First-principles data

Co2Ge2STe3 (R3m), on the lattice of Sn2Ge2STe3 / PBEsol+DMFT / long-time d-shell moment in the paramagnet (maximum over sites): 1.184 Bohr magnetons / instantaneous d-shell moment (maximum over sites): 1.634 Bohr magnetons
tetragonal Ba2CuO2F2 (I4/mmm, No. 139), +1.8% [110]/[001] shear strain / PBEsol+DMFT / long-time d-shell moment in the paramagnet (maximum over sites): 0.780 Bohr magnetons / instantaneous d-shell moment (maximum over sites): 0.910 Bohr magnetons
tetragonal LaY2TiO (P4/mmm, No. 123) / PBEsol+DMFT / long-time d-shell moment in the paramagnet (maximum over sites): 0.746 Bohr magnetons / instantaneous d-shell moment (maximum over sites): 1.803 Bohr magnetons / quasi-particle mass in units of the bare band mass: 1.360
rhombohedral Mg2Ni3In (R-3m, No. 166) / PBEsol+DMFT / long-time d-shell moment in the paramagnet (maximum over sites): 0.113 Bohr magnetons / instantaneous d-shell moment (maximum over sites): 0.955 Bohr magnetons / quasi-particle mass in units of the bare band mass: 1.455
theta-manganese mononitride, +3% uniaxial strain parallel to [110] / PBEsol+DMFT / long-time d-shell moment in the paramagnet (maximum over sites): 3.736 Bohr magnetons / instantaneous d-shell moment (maximum over sites): 3.906 Bohr magnetons
orthorhombic Ta5Rh (Cmmm, No. 65) / PBEsol+DMFT / long-time d-shell moment in the paramagnet (maximum over sites): 0.040 Bohr magnetons / instantaneous d-shell moment (maximum over sites): 1.274 Bohr magnetons / quasi-particle mass in units of the bare band mass: 1.015
monoclinic HfTiGeSi3 (C2, No. 5) / PBEsol+DMFT / long-time d-shell moment in the paramagnet (maximum over sites): 0.043 Bohr magnetons / instantaneous d-shell moment (maximum over sites): 1.621 Bohr magnetons / quasi-particle mass in units of the bare band mass: 1.059
La2Co2GeSi (P4mm) / PBEsol+DMFT / long-time d-shell moment in the paramagnet (maximum over sites): 0.399 Bohr magnetons / instantaneous d-shell moment (maximum over sites): 1.456 Bohr magnetons / quasi-particle mass in units of the bare band mass: 1.707
InMnGaF6 (P312), +3% biaxial strain in the (0001) plane / PBEsol+DMFT / long-time d-shell moment in the paramagnet (maximum over sites): 4.928 Bohr magnetons / instantaneous d-shell moment (maximum over sites): 4.935 Bohr magnetons
tetragonal BeAg2TiSe4 (I-4, No. 82), P = 2 GPa / PBEsol+DMFT / long-time d-shell moment in the paramagnet (maximum over sites): 0.059 Bohr magnetons / instantaneous d-shell moment (maximum over sites): 1.492 Bohr magnetons
orthorhombic TaPd2 (Cmcm, No. 63) / PBEsol+DMFT / long-time d-shell moment in the paramagnet (maximum over sites): 0.011 Bohr magnetons / instantaneous d-shell moment (maximum over sites): 0.815 Bohr magnetons / quasi-particle mass in units of the bare band mass: 1.013
TiWPtAl3 (Amm2), -1% uniaxial strain along [010] / PBEsol+DMFT / long-time d-shell moment in the paramagnet (maximum over sites): 0.098 Bohr magnetons / instantaneous d-shell moment (maximum over sites): 1.601 Bohr magnetons / quasi-particle mass in units of the bare band mass: 1.076
rhombohedral Ti2Cu2C (R-3m, No. 166) / PBEsol+DMFT / long-time d-shell moment in the paramagnet (maximum over sites): 0.070 Bohr magnetons / instantaneous d-shell moment (maximum over sites): 1.574 Bohr magnetons / quasi-particle mass in units of the bare band mass: 1.094
VCuN (P4/nmm), at 12 GPa / PBEsol+DMFT / long-time d-shell moment in the paramagnet (maximum over sites): 0.207 Bohr magnetons / instantaneous d-shell moment (maximum over sites): 1.751 Bohr magnetons / quasi-particle mass in units of the bare band mass: 1.267
Ruddlesden-Popper Sr3Fe2O6, +1.5% [001]/[110] shear strain / PBEsol+DMFT (remark: not the ground state) / long-time d-shell moment in the paramagnet (maximum over sites): 4.626 Bohr magnetons / instantaneous d-shell moment (maximum over sites): 4.660 Bohr magnetons
Ba2TcH7 (Cm) / PBEsol+DMFT / long-time d-shell moment in the paramagnet (maximum over sites): 0.049 Bohr magnetons / instantaneous d-shell moment (maximum over sites): 1.437 Bohr magnetons
orthorhombic ZrNb3C4 (Cmmm, No. 65) / PBEsol+DMFT / long-time d-shell moment in the paramagnet (maximum over sites): 0.056 Bohr magnetons / instantaneous d-shell moment (maximum over sites): 1.653 Bohr magnetons / quasi-particle mass in units of the bare band mass: 1.049
MoN2 (P-6m2) / PBEsol+DMFT / long-time d-shell moment in the paramagnet (maximum over sites): 0.049 Bohr magnetons / instantaneous d-shell moment (maximum over sites): 1.663 Bohr magnetons
trigonal Sr2CoZnO2Se2 (P3m1, No. 156), -1.5% axial strain along [11-20] at fixed cross-section / PBEsol+DMFT (remark: not the ground state) / long-time d-shell moment in the paramagnet (maximum over sites): 2.834 Bohr magnetons / instantaneous d-shell moment (maximum over sites): 2.868 Bohr magnetons
rhombohedral RuAl (ruthenium monoaluminide) (R-3m, No. 166) / PBEsol+DMFT / long-time d-shell moment in the paramagnet (maximum over sites): 0.126 Bohr magnetons / instantaneous d-shell moment (maximum over sites): 1.410 Bohr magnetons / quasi-particle mass in units of the bare band mass: 1.203
rhombohedral BaTiO3 (barium titanium oxide) (R-3, No. 148) / PBEsol+DMFT / long-time d-shell moment in the paramagnet (maximum over sites): 0.000 Bohr magnetons / instantaneous d-shell moment (maximum over sites): 1.176 Bohr magnetons
TiAgCu (I4mm) / PBEsol+DMFT / long-time d-shell moment in the paramagnet (maximum over sites): 0.476 Bohr magnetons / instantaneous d-shell moment (maximum over sites): 1.728 Bohr magnetons / quasi-particle mass in units of the bare band mass: 1.564
B20 nickel monosilicide / PBEsol+DMFT / long-time d-shell moment in the paramagnet (maximum over sites): 0.032 Bohr magnetons / instantaneous d-shell moment (maximum over sites): 0.963 Bohr magnetons / quasi-particle mass in units of the bare band mass: 1.116
hexagonal YRuGa (P-6m2, No. 187) / PBEsol+DMFT / long-time d-shell moment in the paramagnet (maximum over sites): 0.095 Bohr magnetons / instantaneous d-shell moment (maximum over sites): 1.493 Bohr magnetons / quasi-particle mass in units of the bare band mass: 1.090
trigonal InMnVH6 (P312, No. 149) / PBEsol+DMFT / long-time d-shell moment in the paramagnet (maximum over sites): 0.967 Bohr magnetons / instantaneous d-shell moment (maximum over sites): 1.918 Bohr magnetons
tetragonal BaNiSn3 (I4mm, No. 107) / PBEsol+DMFT / long-time d-shell moment in the paramagnet (maximum over sites): 0.041 Bohr magnetons / instantaneous d-shell moment (maximum over sites): 0.942 Bohr magnetons / quasi-particle mass in units of the bare band mass: 1.097
TiAuAl (I4mm) / PBEsol+DMFT / long-time d-shell moment in the paramagnet (maximum over sites): 0.246 Bohr magnetons / instantaneous d-shell moment (maximum over sites): 1.665 Bohr magnetons / quasi-particle mass in units of the bare band mass: 1.224
cubic MnFeNiGa (F-43m, No. 216), P = 5 GPa / PBEsol+DMFT / long-time d-shell moment in the paramagnet (maximum over sites): 3.078 Bohr magnetons / instantaneous d-shell moment (maximum over sites): 3.343 Bohr magnetons
Mn2OsSi (Pmmm) / PBEsol+DMFT / long-time d-shell moment in the paramagnet (maximum over sites): 2.594 Bohr magnetons / instantaneous d-shell moment (maximum over sites): 2.962 Bohr magnetons
tetragonal NbGe2 (niobium digermanide) (I4/mmm, No. 139), constrained to the WGe2 lattice / PBEsol+DMFT / long-time d-shell moment in the paramagnet (maximum over sites): 0.067 Bohr magnetons / instantaneous d-shell moment (maximum over sites): 1.723 Bohr magnetons / quasi-particle mass in units of the bare band mass: 1.065
tetragonal Sr2Fe2OS2Cl2 (I4/mmm, No. 139) / PBEsol+DMFT / long-time d-shell moment in the paramagnet (maximum over sites): 3.831 Bohr magnetons / instantaneous d-shell moment (maximum over sites): 3.855 Bohr magnetons
WCo (P4/mmm) / PBEsol+DMFT / long-time d-shell moment in the paramagnet (maximum over sites): 0.150 Bohr magnetons / instantaneous d-shell moment (maximum over sites): 1.470 Bohr magnetons / quasi-particle mass in units of the bare band mass: 1.277